{"formula": "interstitial H in amorphous In-Ga oxide (In:Ga = 2:1)", "case": "180-atom sample no. 8", "xc": "HISS + transition-state theory with r2SCAN prefactors", "remark": "a learned potential made the glass; the activation energy is too high, to judge by measurements", "activation energy for defect diffusion (charge +1, 100–400 °C) [eV]": 1.49, "lg(D0 / cm² s⁻¹), charge state +1, Arrhenius fit over 100–400 °C": -0.8}
{"formula": "oxygen vacancy in amorphous mixed Ga–Zn oxide, metal ratio Ga:Zn = 1:1", "case": "162-atom sample no. 6", "xc": "HSE06 + transition-state theory with r2SCAN prefactors", "remark": "a learned potential made the glass; not checked against measurements", "activation energy for defect diffusion (charge +2, 100–400 °C) [eV]": 1.57, "lg(D0 / cm² s⁻¹), charge state +2, Arrhenius fit over 100–400 °C": -2.5}